Simulation summary

CCHCHCHC on Pt(111) by rev-vdW-DF2 => minimum bond length from adsorbed-species carbon to surface platinum 1.99 angstrom, maximum C–C bond distance in the adsorbate 1.41 angstrom, length of the C–H bond in the adsorbed state 1.09 angstrom